Calculated properties

tetragonal V4Mo3Co (space group P4/mmm), hafnium on the molybdenum site (8-fold site), 1 in every 12 substituted / PBEsol / substitution energy: 0.78 eV